First-principles data

In2Ga3P4As (Imm2, no. 44), neutral phosphorus vacancy (V_P) (site 2 of 4), 30-atom cell, from the pure elements by DFT-r2SCAN => formation enthalpy 2.6 eV